Calculated properties

## monoclinic SrAg6Al4Ge2O12 (Cm)
r2SCAN meta-GGA results
reflectance difference between polarizations at 633 nm: 33 points
average interband ε2 from 800 to 2500 nm: 0.0
volume-normalized absorption cross-section of a small spherical particle in water, averaged over λ = 700–1350 nm: 34.2 μm² per μm³
volume-normalized absorption cross-section of a small spherical particle in water, averaged over λ = 400–700 nm: 8.5 μm² per μm³

## trigonal Li2In4Se4S (P-3m1)
an independent-particle absorption spectrum (r2SCAN, shifted to HSE06's gap) results
computed absorption onset offset E_onset − Eg: 0.34 eV
birefringence at 589 nm: 0.214
n at 589 nm: 2.88

## rhombohedral Y4Se3S (R-3m)
r2SCAN meta-GGA results
superconducting gap variation across the Fermi surface (r2SCAN, SOC-corrected where applicable): 69 %
London magnetic penetration depth of the defect-free crystal (r2SCAN plus any SOC correction): 60 nm
r2SCAN superconducting coherence length in the clean limit, including any spin-orbit correction: 371 nm
electron–phonon coupling constant times mean square phonon energy (r2SCAN, including any spin–orbit correction): 126 meV²
ω_log (r2SCAN, with any SOC correction): 12.6 meV

## trigonal MnCrNbO6 (P312)
HSE06 hybrid DFT results
computed smallest direct gap: 2.66 eV

## cubic (SF3)(BF4) (trifluorosulfonium tetrafluoroborate) (P23), (100) surface
r2SCAN+rVV10 results
surface energy γ: 0.06 J m-2

## xenotime yttrium phosphate (I41/amd)
r2SCAN+rVV10 results
magnetic moment per atom: 0.00 μ_B/atom

## tetragonal Cd4SnGe2SiAs8 (P-4)
r2SCAN+rVV10 results
bulk modulus B0: 64 GPa

## CdSc8Hf3Zr4N16 (R3m)
r2SCAN meta-GGA results
spectral width of the transparent region above the lowest plasmon frequency: 0.46 eV
width of the energy window where the principal components of Re ε differ in sign: 0.00 eV
C* value in CIELAB colour space: 55
L*: 44
color coordinate a*: 55
b* (yellowness/blueness): -3

## ScZr2TaO8 (P-1), (21-1) surface
r2SCAN meta-GGA results
surface energy γ: 1.12 J m-2

## orthorhombic CoNi (Pmma), (111) surface
r2SCAN meta-GGA results
workfunction: 4.76 eV

## orthorhombic Cs3TaTe4 (Pnma), (011) surface
r2SCAN+rVV10 results
surface energy γ: 0.23 J m-2

## rhombohedral Tl3TaS2 (R3m)
rev-vdW-DF2 results
E_f: -0.60 eV per atom